DFT results

Q: What does DFT-PBEsol give for Pb3HfZr2Se9 [P3m1]?
A: The volume is 29.0 Å³ per atom.

Task: estimate the GFN1-xTB (tight binding) result for ordered Zr0.25Ti0.75O2 [Cmmm].
Answer: orientationally averaged effective hole mass (harmonic average) 0.879 m_0

Q: What does HSE06@PBE give for ordered Ge0.5Si0.5O2 [I-4] (+1.5% biaxial strain in the (110) plane)?
A: The calculated Eg^dir is 6.331 eV.

Q: What does HSE06+D3(BJ) give for Na3Cl2Br [P-6m2] (+3% biaxial strain in the (0001) plane, other dimensions held)?
A: The calculated bandgap energy is 5.17 eV.

Q: What does vdW-DF2 give for Ga3Ag3Ca2 [Pm] (-1.5% biaxial strain in the (010) plane)?
A: The calculated bandgap energy is 0.00 eV.

Q: What does DFT (LDA) give for rock salt hafnium nitride [Fm-3m] (remark: without LO-TO splitting)?
A: The top zone-centre optical mode is 518 1/cm.

Task: estimate the LAK result for zinc blende ZnS (remark: doubtful: it includes the strain energy of another functional's geometry).
Answer: energy per atom referenced to the R3m structure 0.55 meV per atom

Q: What does DFT-PBEsol give for ordered Ga0.5Al0.5Sb [R3m] (-3% uniaxial strain along [11-20])?
A: The average transverse strain is 0.732 %.